First-principles data

## GaSe, sheet
HSE06@PBE results
computed smallest direct gap: 2.891 eV

## HfZr2SiO8 in No. 115
HSE06@PBE results
computed smallest direct gap: 3.160 eV